DFT results

crystal	symmetry	theory	formation enthalpy [eV atom⁻¹]
Ba2CoRuO6	Cm	r2SCAN+U	-2.1
MgAgGa$_{2}$	#15	r²SCAN	0.0
C$_{15}$H$_{19}$NO$_{2}$	#2	r2SCAN+rVV10	-0.2
trigonal Ag2 Ce1 Cl9 K3	P-3m1	r2SCAN+rVV10	-1.8